| compound | symmetry | system | theory | shear modulus (VRH average) [GPa] | VRH-averaged elastic modulus E [GPa] | elastic stiffness c11 [GPa] | elastic stiffness c12 [GPa] | elastic stiffness c13 [GPa] | elastic stiffness c33 [GPa] |
|---|---|---|---|---|---|---|---|---|---|
| Mo$_2$Ta$_4$C$_3$ | #156 | with the lattice vectors of Ta$_4$Cr$_2$C$_3$ | r²SCAN | 184.6 | 473.9 | 623.6 | 207.9 | 238.7 | 669.0 |